WC predicts that TaNbRe2 (P2/m) has a density of states within about 0.2 eV of the Fermi level of 0.557 states/eV per atom and a mean Fermi velocity of 6.290 10⁵ m/s.

HSEsol gives Hf2ZrTiO8 (P-42m) (-2.4% biaxial strain in the (001) plane) a theoretical smallest direct gap of 5.135 eV.

PBE predicts that AlGa2P3O12 (C2) (+2% uniaxial strain along [010]) has an energy relative to the unstrained cell of 0.696 meV/atom and a uniaxial stress, positive in tension of 1.053 GPa.

WC gives Cd2SSe (P-4m2, no. 115) a volume of 26.3 Å³/atom.